Formula & System & Method & Remark & Result \\
\hline
the aqueous reaction Si(OH)2(CH3)(OSiH3) + H2O2 → Si(OH)2(CH3)(OOH) + SiH3(OH) & undissociated molecules at 1 mol/L in pure water, no explicit solvent & DLPNO-CCSD(T)/CBS//B3LYP-D4 plus ωB97M-V/SMD solvation & checked against only a few measurements & reaction Gibbs energy Δ$_{r}$G at 25 °C 27.0 kJ/mol \\
the aqueous reaction CH3C(O)OOH + Ge(OH)2(GeH3)2 → CH3COOH + Ge(OH)2(GeH3)(OGeH3) & undissociated molecules at 1 mol/L in pure water, no explicit solvent & ωB97M-V/C-PCM//B3LYP-D4 & checked against only a few measurements & reaction Gibbs energy Δ$_{r}$G at 25 °C -375.4 kJ/mol \\
Si(CH$_{3}$)$_{3}$(OSiH$_{3}$) + H$_{3}$PO$_{4}$ = Si(CH$_{3}$)$_{3}$(OP(O)(OH)$_{2}$) + SiH$_{3}$(OH) (aqueous, forward reaction) & undissociated solutes at 1 mol L⁻¹ in pure water, no explicit solvent molecules & r2SCAN-D4/SMD//B3LYP-D4 & checked against only a few measurements & reaction Gibbs energy Δ$_{r}$G at 25 °C -0.6 kJ/mol \\
aqueous reaction that forms 2 mol of Ti(OH)$_{3}$(NH$_{2}$) from 1 mol each of NH$_{3}$ and Ti(OH)$_{3}$(NHTi(OH)$_{3}$) & undissociated solutes at 1 mol L⁻¹ in pure water, no explicit solvent molecules & PBE0-D3(BJ)/SMD//B3LYP-D4 & checked against only a few measurements & reaction Gibbs energy Δ$_{r}$G at 25 °C -57.9 kJ/mol \\
formation of Si(OH)$_{3}$(OS(O)$_{2}$(OH)) and SiH$_{3}$(NHSiH$_{3}$) from Si(OH)$_{3}$(N(SiH$_{3}$)$_{2}$) and H$_{2}$SO$_{4}$ in water & undissociated solutes at 1 mol L⁻¹ in pure water, no explicit solvent molecules & DLPNO-CCSD(T)/CBS//B3LYP-D4 plus ωB97M-V/SMD solvation & checked against only a few measurements & reaction Gibbs energy Δ$_{r}$G at 25 °C -26.3 kJ/mol \\
conversion of Br$_{2}$ and SiF$_{2}$(SiH$_{3}$)$_{2}$ to SiF$_{2}$Br(SiH$_{3}$) and SiH$_{3}$Br in an aqueous medium & undissociated solutes at 1 mol L⁻¹ in pure water, no explicit solvent molecules & ωB97M-V/SMD//B3LYP-D4 & checked against only a few measurements & reaction Gibbs energy Δ$_{r}$G at 25 °C -298.1 kJ/mol; ΔE$_{elec}$ of reaction -299.4 kJ/mol \\
conversion of CH$_{3}$C(O)OOH and Si$_{2}$H$_{6}$ to CH$_{3}$COOH and SiH$_{2}$(OH)(SiH$_{3}$) in an aqueous medium & undissociated solutes at 1 mol L⁻¹ in pure water, no explicit solvent molecules & ωB97M-V/SMD//B3LYP-D4 & checked against only a few measurements & reaction Gibbs energy Δ$_{r}$G at 25 °C -409.5 kJ/mol; ΔE$_{elec}$ of reaction -417.9 kJ/mol \\
aqueous reaction H2O + Zn(OH)(OZn(OH)(H2O)2)(H2O)2 → Zn(OH)2(H2O)2 + Zn(OH)2(H2O)2 & undissociated solutes at 1 mol L⁻¹ in pure water, no explicit solvent molecules & LC-ωPBE-D3(BJ)/SMD//B3LYP-D4 & checked against only a few measurements & reaction Gibbs energy Δ$_{r}$G at 25 °C 56.1 kJ/mol \\
conversion of HF and SiF(GeH$_{3}$)$_{3}$ to SiF$_{2}$(GeH$_{3}$)$_{2}$ and GeH$_{4}$ in an aqueous medium & undissociated solutes at 1 mol L⁻¹ in pure water, no explicit solvent molecules & LC-ωPBE-D3(BJ)/SMD//B3LYP-D4 & checked against only a few measurements; the continuum hydrates HF too weakly & reaction Gibbs energy Δ$_{r}$G at 25 °C -105.8 kJ/mol \\
conversion of HF and GeF(SiH$_{3}$)$_{3}$ to GeF$_{2}$(SiH$_{3}$)$_{2}$ and SiH$_{4}$ in an aqueous medium & undissociated solutes at 1 mol L⁻¹ in pure water, no explicit solvent molecules & LC-ωPBE-D3(BJ)/SMD//B3LYP-D4 & checked against only a few measurements; the continuum hydrates HF too weakly & reaction Gibbs energy Δ$_{r}$G at 25 °C -41.9 kJ/mol \\
the aqueous reaction H3PO4 + Ga(OH)2(OGa(OH)2(H2O))(H2O) → P(O)(OH)2(OGa(OH)2(H2O)) + Ga(OH)3(H2O) & undissociated molecules at 1 mol/L in pure water, no explicit solvent & r2SCAN-D4/SMD//B3LYP-D4 & checked against only a few measurements & reaction Gibbs energy Δ$_{r}$G at 25 °C 6.3 kJ/mol \\
conversion of HF and GeH(GeH$_{3}$)$_{2}$(SiH$_{3}$) to GeHF(GeH$_{3}$)(SiH$_{3}$) and GeH$_{4}$ in an aqueous medium & undissociated solutes at 1 mol L⁻¹ in pure water, no explicit solvent molecules & ωB97M-V/C-PCM//B3LYP-D4 & checked against only a few measurements & reaction Gibbs energy Δ$_{r}$G at 25 °C -11.3 kJ/mol \\
the aqueous reaction HF + Si(OH)(NH2)3 → NH3 + SiF(OH)(NH2)2 & undissociated molecules at 1 mol/L in pure water, no explicit solvent & ωB97M-V/C-PCM//B3LYP-D4 & checked against only a few measurements & reaction Gibbs energy Δ$_{r}$G at 25 °C -95.4 kJ/mol \\
conversion of H$_{2}$O and GeH$_{2}$(OH)(SiH$_{3}$) to H$_{2}$ and GeH(OH)$_{2}$(SiH$_{3}$) in an aqueous medium & undissociated solutes at 1 mol L⁻¹ in pure water, no explicit solvent molecules & ωB97M-V/SMD//B3LYP-D4 & checked against only a few measurements & reaction Gibbs energy Δ$_{r}$G at 25 °C -17.8 kJ/mol; ΔE$_{elec}$ of reaction -5.4 kJ/mol \\
the aqueous reaction H2O + Si(OH)(CH2SiH3)3 → SiH3(CH3) + Si(OH)2(CH2SiH3)2 & undissociated molecules at 1 mol/L in pure water, no explicit solvent & r2SCAN-D4/SMD//B3LYP-D4 & checked against only a few measurements & reaction Gibbs energy Δ$_{r}$G at 25 °C -102.1 kJ/mol \\
the aqueous reaction H2O2 + Ge(OH)3(OGeF(OH)2) → GeF(OH)2(OOH) + Ge(OH)4 & undissociated molecules at 1 mol/L in pure water, no explicit solvent & ωB97M-V/C-PCM//B3LYP-D4 & checked against only a few measurements & reaction Gibbs energy Δ$_{r}$G at 25 °C 21.1 kJ/mol \\
formation of Si(OH)$_{2}$(NH$_{2}$)(OP(O)(OH)$_{2}$) and SiH$_{3}$(NH$_{2}$) from Si(OH)$_{2}$(NH$_{2}$)(NHSiH$_{3}$) and H$_{3}$PO$_{4}$ in water & undissociated solutes at 1 mol L⁻¹ in pure water, no explicit solvent molecules & DLPNO-CCSD(T)/CBS//B3LYP-D4 plus ωB97M-V/SMD solvation & checked against only a few measurements & reaction Gibbs energy Δ$_{r}$G at 25 °C -43.3 kJ/mol \\
the aqueous reaction H2O2 + Ge(SiH3)3(SiH2OH) → H2O + Ge(SiH3)3(OSiH2OH) & undissociated molecules at 1 mol/L in pure water, no explicit solvent & ωB97M-V/C-PCM//B3LYP-D4 & checked against only a few measurements & reaction Gibbs energy Δ$_{r}$G at 25 °C -432.6 kJ/mol \\
solution-phase process HCl + [Ga(OH)$_{3}$(NH$_{2}$)]⁻ → NH$_{3}$ + [GaCl(OH)$_{3}$]⁻ (solvent: water) & undissociated solutes at 1 mol L⁻¹ in pure water, no explicit solvent molecules & LC-ωPBE-D3(BJ)/SMD//B3LYP-D4 & checked against only a few measurements & reaction Gibbs energy Δ$_{r}$G at 25 °C -125.5 kJ/mol \\
the aqueous reaction Si(OH)2(CH3)(OSiH3) + H2O → Si(OH)3(CH3) + SiH3(OH) & undissociated molecules at 1 mol/L in pure water, no explicit solvent & ωB97M-V/SMD//B3LYP-D4 & checked against only a few measurements & reaction Gibbs energy Δ$_{r}$G at 25 °C 4.8 kJ/mol; ΔE$_{elec}$ of reaction 19.6 kJ/mol \\
conversion of HCl and Ti(OH)$_{3}$(OTiF$_{3}$) to TiF$_{3}$Cl and Ti(OH)$_{4}$ in an aqueous medium & undissociated solutes at 1 mol L⁻¹ in pure water, no explicit solvent molecules & r2SCAN-D4/SMD//B3LYP-D4 & checked against only a few measurements & reaction Gibbs energy Δ$_{r}$G at 25 °C 10.8 kJ/mol \\
H$_{2}$O + Ga(OH)$_{2}$(OGaF(OH)(H$_{2}$O))(H$_{2}$O) → GaF(OH)$_{2}$(H$_{2}$O) + Ga(OH)$_{3}$(H$_{2}$O) in aqueous solution & undissociated solutes at 1 mol L⁻¹ in pure water, no explicit solvent molecules & LC-ωPBE-D3(BJ)/SMD//B3LYP-D4 & checked against only a few measurements & reaction Gibbs energy Δ$_{r}$G at 25 °C 37.8 kJ/mol \\
solution-phase process H$_{2}$O$_{2}$ + [Si(OH)$_{3}$(BH$_{3}$)]⁻ → H$_{2}$O + [Si(OH)$_{3}$(OBH$_{3}$)]⁻ (solvent: water) & undissociated solutes at 1 mol L⁻¹ in pure water, no explicit solvent molecules & LC-ωPBE-D3(BJ)/SMD//B3LYP-D4 & checked against only a few measurements & reaction Gibbs energy Δ$_{r}$G at 25 °C -477.7 kJ/mol \\
aqueous reaction CH3C(O)OOH + H16GeSi9 (SMILES [SiH2]1[SiH]2[SiH2][SiH]3[SiH2][SiH]1[SiH2][GeH]([SiH2]2)[SiH2]3) → CH3COOH + H16GeOSi9 (SMILES [O]1[SiH2][SiH]2[SiH2][SiH]3[SiH2][SiH]([SiH2]2)[SiH2][GeH]1[SiH2]3) & undissociated solutes at 1 mol L⁻¹ in pure water, no explicit solvent molecules & ωB97M-V/SMD//B3LYP-D4 & checked against only a few measurements & reaction Gibbs energy Δ$_{r}$G at 25 °C -397.7 kJ/mol; ΔE$_{elec}$ of reaction -402.7 kJ/mol \\
conversion of HF and Si(OH)$_{3}$(NHSiF$_{3}$) to SiF$_{4}$ and Si(OH)$_{3}$(NH$_{2}$) in an aqueous medium & undissociated solutes at 1 mol L⁻¹ in pure water, no explicit solvent molecules & r2SCAN-D4/SMD//B3LYP-D4 & checked against only a few measurements; the continuum hydrates HF too weakly & reaction Gibbs energy Δ$_{r}$G at 25 °C -48.9 kJ/mol \\
aqueous reaction that forms 2 mol of As(OH)$_{3}$ from 1 mol each of H$_{2}$O and As(OH)$_{2}$(OAs(OH)$_{2}$) & undissociated solutes at 1 mol L⁻¹ in pure water, no explicit solvent molecules & DLPNO-CCSD(T)/CBS//B3LYP-D4 plus ωB97M-V/SMD solvation & checked against only a few measurements & reaction Gibbs energy Δ$_{r}$G at 25 °C -10.4 kJ/mol \\
the aqueous reaction H2O2 + [B(OH)3(OOH)]⁻ → H2O + [B(OH)2(OOH)2]⁻ & undissociated molecules at 1 mol/L in pure water, no explicit solvent & PBE0-D3(BJ)/SMD//B3LYP-D4 & checked against only a few measurements & reaction Gibbs energy Δ$_{r}$G at 25 °C -8.7 kJ/mol \\
the aqueous reaction H2O + Si(OH)3(OHfF3) → Si(OH)4 + HfF3(OH) & undissociated molecules at 1 mol/L in pure water, no explicit solvent & ωB97M-V/C-PCM//B3LYP-D4 & checked against only a few measurements & reaction Gibbs energy Δ$_{r}$G at 25 °C 3.8 kJ/mol \\
the aqueous reaction H2O + GeH(GeH3)2(SiH3) → GeH4 + GeH(OH)(GeH3)(SiH3) & undissociated molecules at 1 mol/L in pure water, no explicit solvent & LC-ωPBE-D3(BJ)/SMD//B3LYP-D4 & checked against only a few measurements & reaction Gibbs energy Δ$_{r}$G at 25 °C 23.6 kJ/mol \\
conversion of CH$_{3}$C(O)OOH and GeH(GeH$_{3}$)$_{3}$ to CH$_{3}$COOH and Ge(OH)(GeH$_{3}$)$_{3}$ in an aqueous medium & undissociated solutes at 1 mol L⁻¹ in pure water, no explicit solvent molecules & ωB97M-V/SMD//B3LYP-D4 & checked against only a few measurements & reaction Gibbs energy Δ$_{r}$G at 25 °C -351.7 kJ/mol; ΔE$_{elec}$ of reaction -358.1 kJ/mol \\
conversion of CH$_{3}$C(O)OOH and Si(OH)(GeH$_{3}$)$_{3}$ to CH$_{3}$COOH and Si(OH)(GeH$_{3}$)$_{2}$(OGeH$_{3}$) in an aqueous medium & undissociated solutes at 1 mol L⁻¹ in pure water, no explicit solvent molecules & r2SCAN-D4/SMD//B3LYP-D4 & checked against only a few measurements & reaction Gibbs energy Δ$_{r}$G at 25 °C -428.7 kJ/mol \\
H$_{3}$PO$_{4}$ + GeCl(OH)$_{2}$(OGeH$_{3}$) = P(O)(OH)$_{2}$(OGeCl(OH)$_{2}$) + GeH$_{3}$(OH) (aqueous, forward reaction) & undissociated solutes at 1 mol L⁻¹ in pure water, no explicit solvent molecules & DLPNO-CCSD(T)/CBS//B3LYP-D4 plus ωB97M-V/SMD solvation & checked against only a few measurements & reaction Gibbs energy Δ$_{r}$G at 25 °C 10.8 kJ/mol \\